Li$_3$Cr$_3$NiO$_8$ (R-3m, No. 166) was studied in PBE+U, where its formation energy equals -2.10 eV/atom.